{"formula": "trigonal Co2AgAl", "sg": "P3m1", "case": "+2% uniaxial strain along [1-100], other dimensions held", "xc": "PBEsol+DMFT", "largest lasting moment of a d shell in the paramagnet [μB]": 1.330, "largest instantaneous moment of a d shell [μB]": 1.794, "mass enhancement of the quasiparticles": 3.142}
{"formula": "monoclinic Sb3InSe2S2Te2", "sg": "Cm", "xc": "HSE06+D3(BJ)", "calculated band gap [eV]": 0.79}